Calculated properties

GGA-PBEsol gives Fe$_2$Ni$_3$Pt$_4$ [C2/m] a heat of formation of -0.16 eV per atom.